Within PET-OMat-S (machine-learned potential), an atomically thin sheet of GeSSe (+3% biaxial strain in its plane) is found to have an E_strained − E_unstrained of 17.44 meV atom⁻¹ and an average in-plane stress σ2D (+ tensile, − compressive) of 2.436 N/m.
Within SevenNet-l3i5 (machine-learned potential), CuF (I4/mmm, no. 139) is found to have an atomic volume of 11.9 Å³ per atom.
MgGa2H8 (P-3m1, no. 164) was studied in PBEsol, where its calculated band-gap energy equals 3.37 eV.
Within PET-OMat-S (machine-learned potential), Mn3Co3Pt2 (P4mm, no. 99) (+1.2% uniaxial strain along [110]) (remark: not the ground state) is found to have an E_strained − E_unstrained of 1.030 meV atom⁻¹ and a σ (uniaxial, tension positive) of 2.109 GPa.